Computed values

According to DFT (PBEsol), tetragonal calcium copper iron phosphide (CaCuFeP2) in I-4m2 (remark: not the ground state) has an average DOS within approximately ±0.2 eV of the Fermi level of 0.570 states/eV per atom, a spin polarisation near the Fermi level of -44.10 %, a polycrystalline shear modulus in the Voigt-Reuss-Hill approximation of 76.13 GPa, a Young's modulus (Voigt–Reuss–Hill average) of 184.2 GPa, a stiffness matrix element C11 of 208.8 GPa and a stiffness matrix element C12 of 52.38 GPa.

According to DFT (r2SCAN), orthorhombic intermetallic Ru4Co2MnNi in Amm2 (remark: doubtful) has a bulk elastic modulus of 223 GPa.

According to rev-vdW-DF2, Zr2Pt2Te3Se5 in Pm (+1.6% uniaxial strain along [010], other dimensions held) has a calculated E_gap of 0.00 eV.

At the rVV10 level, tetragonal AgCuTeO4 in I-4 shows a min. optical phonon freq. at Γ (imag. as negative) of 68.02 cm⁻¹.

At the DFT (LDA) level, Cu2CdSiSe2Te2 in Fmm2 (-0.75% biaxial strain in the (100) plane) (remark: doubtful: the gap is so narrow that the bands may be crossed or inverted) shows a calculated minimum direct band gap of 0.110 eV.

At the hybrid DFT (HSE06) level, Mg6AgGa2 in P-62m shows a stiffness matrix element C33 of 63.27 GPa, a stiffness matrix element C44 of 21.23 GPa, a νH of 0.269, a speed of sound (longitudinal, polycrystalline) of 4.853 km/s, an isotropic aggregate VS of 2.730 km/s and a Debye temperature from elastic wave velocities of 333.0 K.

According to WC, hcp Ta in P63/mmc has an average DOS within approximately ±0.2 eV of the Fermi level of 1.326 states/eV per atom.

According to DFT (PBEsol), CsRuO3 in P21/c (remark: not the ground state) has a min. optical phonon freq. at Γ (imag. as negative) of 16.86 cm⁻¹.

According to HSE06+D3(BJ), trigonal magnesium aluminum telluride (Mg2Al2Te5) in P-3m1 (remark: doubtful: it includes the strain energy of another functional's geometry) has an E_form of -0.70 eV atom⁻¹.

At the DFT (r2SCAN) level, trigonal intermetallic Au5Sn4Bi in P3m1 shows a V/N of 24.5 Å³/atom.

At the DFT (r2SCAN) level, cubic scandium iron nitride (Sc3FeN) in Pm-3m shows a total magnetic moment per atom of 0.16 Bohr magnetons per atom.

At the PET-OMat-S (machine-learned potential) level, orthorhombic Pb4SnSe2Te3 in Imm2 (+1.5% biaxial strain in the (010) plane) shows a strain energy per atom of 3.179 meV per atom and an average in-plane stress (σxx + σyy)/2 (tensile > 0) of 0.987 GPa.

According to HSE06+D3, monoclinic C6HCl2N3O6 in C2 (at 1.5 GPa) has a calculated E_gap of 3.72 eV.

According to DFT (PBEsol), Ba2GaSbO6 in Fm-3m has a bulk elastic modulus of 154 GPa.

At the DFT (PBEsol) level, tetragonal Pb5SnSe3S3 in P4/mmm shows a unit cell dimension a of 4.226 Å, a lattice parameter c of 17.96 Å, a density of 7.705 g/cc and a ⟨dNN⟩ of 2.968 Å.

According to rVV10, triclinic C20H16Br4FeS8Se8 in P-1 (-0.8% biaxial strain in the (010) plane) has an average DOS within approximately ±0.4 eV of the Fermi level of 0.124 states/eV per atom, a spin polarisation near the Fermi level of -42.01 %, a largest local spin magnetic moment μ_spin of 3.593 μB, a strain energy per atom of 0.193 meV per atom and an average in-plane stress (σxx + σyy)/2 (tensile > 0) of -0.198 GPa.

At the DFT (r2SCAN) level, cubic cobalt copper selenide (Co4CuSe8) in F-43m (+2.4% uniaxial strain along [001]) shows an average DOS within approximately ±0.4 eV of the Fermi level of 0.516 states/eV per atom, a strain energy per atom of 1.894 meV per atom and a longitudinal stress in uniaxial tension (+) or compression (−) of 1.512 GPa.

At the DFT (PBEsol) level, FeNiSi in P63/mmc shows a unit cell dimension a of 3.894 Å, a lattice parameter c of 4.881 Å, a density of 7.390 g/cc and a ⟨dNN⟩ of 2.312 Å.

According to DFT (PBEsol), Ga6AlAs6Sb in R3m (-3% biaxial strain in the (11-20) plane) has a strain energy per atom of 19.40 meV per atom and an average in-plane stress (σxx + σyy)/2 (tensile > 0) of -4.416 GPa.

At the hybrid DFT (HSE06) level, monoclinic gallium nitride (GaN4) in C2/m shows a min. optical phonon freq. at Γ (imag. as negative) of 194.7 cm⁻¹.

At the vdW-DF-cx level, tetragonal tin silicide (SnSi7) in P-4m2 shows a V/N of 22.2 Å³/atom.

According to hybrid DFT (HSE06), Sr2MnN2O8 in C2/m (remark: doubtful: two programs disagree under PBEsol) has a calculated E_gap of 3.38 eV.

According to r2SCAN+rVV10, hexagonal HfSSe in P63mc has a density of 6.680 g/cc, a ⟨dNN⟩ of 2.580 Å, a unit cell dimension a of 3.686 Å, a lattice parameter c of 12.23 Å and an average nearest-neighbor distance at the 6-coordinate Hf site of 2.602 Å.

According to PET-MAD-S 1.6 (machine-learned potential), tetragonal Ba2SH2 in I4/mmm has a stiffness matrix element C44 of 14.26 GPa, a νH of 0.280, a speed of sound (longitudinal, polycrystalline) of 3.889 km/s, an isotropic aggregate VS of 2.151 km/s and a Debye temperature from elastic wave velocities of 251.7 K.

At the DFT (PBEsol) level, rhombohedral Cd3Zn4S3Te4 in R3m shows an E_form of -0.45 eV atom⁻¹.

At the DFT (r2SCAN) level, tetragonal intermetallic Pt2NiZn in I4/mmm (spins ferromagnetic) shows a total magnetic moment per atom of 0.34 Bohr magnetons per atom.

According to SevenNet-l3i5 (machine-learned potential), orthorhombic intermetallic MoRu2Al6 in Fmmm (remark: without LO-TO splitting) has a maximum zone-center phonon frequency (no LO-TO splitting) of 367 cm⁻¹.

At the DD-r2SCANH level, rhombohedral COSe in R3m (+1.5% biaxial strain in the (10-10) plane) shows a calculated E_gap of 7.47 eV.

According to PET-OMat-S (machine-learned potential), MAX-phase Zr2InN (+4.5% shear strain between [0001] and [1-100]) has a strain energy per atom of 7.905 meV per atom and a shear stress component of 3.188 GPa.

At the DFT (r2SCAN) level, hexagonal barium zirconium arsenide (BaZrAs2) in P63/mmc (-0.5% biaxial strain in the (10-10) plane) shows a lattice parameter c of 14.74 Å, a density of 5.894 g/cc, a ⟨dNN⟩ of 2.893 Å, a smallest first-neighbour distance of arsenic of 2.780 Å, a first-shell As bond distance (max.) of 2.788 Å and a strain perpendicular to the (10-10) plane of 0.418 %.

At the hybrid DFT (HSE06) level, hexagonal lanthanum copper sulfide (LaCuS2) in P63/mmc shows an E_form of -1.58 eV atom⁻¹.

At the hybrid DFT (HSE06) level, Sr3Zn4Si2 in C2/m (+2.25% biaxial strain in the (001) plane) shows a calculated E_gap of 0.00 eV.